HfPtO4 (I41md, No. 109) by MS-PBEl → computed band gap 1.4 eV
HfSiO4 (Cmmm) by PBE0 → computed band gap 4.3 eV [experiment: HfSiO4 (amorphous): band gap 6.0 eV]